Computed values

transition-state theory on rev-vdW-DF2//r²SCAN+rVV10 run on a-HfO2 with 6.7 F/nm², tetrakis(ethylmethylamido)hafnium adsorbed, 1.19 nm² cell (remark: not checked against measurements; crowded by its periodic images; one patch of a glass that a learned potential made; the slab has a lower form) finished: Arrhenius activation energy of molecular desorption (250 °C) = 2.04 eV, log10 of the rate constant of molecular desorption in s⁻¹ (150 °C) = -0.9, log10 of the rate constant of molecular desorption in s⁻¹ (250 °C) = 3.8, log10 of the rate constant of molecular desorption in s⁻¹ (350 °C) = 6.9, log10 of the rate constant of molecular desorption in s⁻¹ (450 °C) = 9.2